First-principles data

DFT (r2SCAN) predicts that FeMn₂Pb₃(001) surface in Cmmm, #65 has a work function of 4.26 eV.
DFT (r2SCAN) predicts that AuIn₃Pd₅(11-22) surface in P6₃/mcm, #193 has a work function of 4.51 eV.
DFT (r2SCAN) gives NiSi₃Ti₃(20-1) surface in C2/m, #12 (spin polarisation off) a work function of 3.68 eV.
DFT (r2SCAN) gives Hf₃O(0001) surface in R-3c, #167 a work function of 4.29 eV.
DFT (r2SCAN) predicts that the (101) surface of Ti4TaIr in C2/m has a work function of 3.74 eV.
DFT (r2SCAN) gives C₃Ti₂V(103) surface in Immm, #71 a work function of 4.10 eV.
DFT (r2SCAN) predicts that C15b Cu₄MgSn(100) surface has a work function of 3.81 eV.
DFT (r2SCAN) predicts that OZr₄(10-11) surface in R-3, #148 has a work function of 3.25 eV.
DFT (r2SCAN) predicts that HfIr₃Zr₂(112) surface in Immm, #71 has a work function of 4.18 eV.
DFT (r2SCAN) gives Au₃In₃Sr(121) surface in Pmmn, #59 a work function of 3.88 eV.
DFT (r2SCAN) gives Ga₃Nd(10-12) surface in P6₃/mmc, #194 a work function of 3.57 eV.
DFT (r2SCAN) predicts that C₁₆IrNb₈Ta₇(01-3) surface in P-1, #2 has a work function of 3.81 eV.